| compound | space group | functional | cell volume per atom [Å^3/atom] |
|---|---|---|---|
| LiNiPdSb | P4/nmm | r2SCAN meta-GGA | 14.4 |
| KWMo2Te3 | P21/m | r2SCAN meta-GGA | 27.5 |
| ScMg7N2 | P-3m1 | r2SCAN meta-GGA | 18.1 |
| Al6(C3H8N6)F20·2H2O | P1 | r²SCAN+rVV10 | 9.0 |
| RhSCl | P63mc | vdW-DF-cx | 19.1 |
| ZnAlAsSe | Pmm2 | r²SCAN+rVV10 | 22.7 |
| CaPr2YZn2 | P21/m | r2SCAN meta-GGA | 28.3 |
| Cu2In2Te3S | C2 | r²SCAN+rVV10 | 27.4 |